DFT results

r2SCAN ΔSCF on r2SCAN+rVV10 geometries run on bare W(110), surface W atom (bonded to H and 10 W, and to C of the adsorbate; level with the adsorbate-free surface's top heavy atom; one of 2 alike) beside intact adsorbed tricarbonyl(1,3-cyclohexadiene)ruthenium, coverage 0.88 per nm² (remark: its lab check passed, but had no case like this; partly dissociated, with a bond stretched by over 18%) finished: core-level W 4f7/2 binding energy (from the Fermi level, calibrated to one measured line) = 31.16 eV, core-level W 4f7/2 binding-energy shift (relative to the substrate's own line) = -0.23 eV, initial-state part of the W 4f7/2 shift (relative to the substrate's own line) = -0.09 eV, final-state (screening) part of the W 4f7/2 shift (relative to the substrate's own line) = -0.14 eV